When ZnIn (space group C2/m, No. 12) is calculated with SCAN, the density of states N(E) averaged over approximately E_F ± 0.2 eV is 0.302 states/eV per atom.
We ran PBE+D3(BJ) on WVS2Se2 (space group P-6m2, No. 187) and found that its density of states N(E) averaged over approximately E_F ± 0.2 eV is 0.241 states/eV per atom, its spin polarization around the Fermi energy is -6.79 % and its largest atomic spin magnetic moment is 0.784 Bohr magnetons.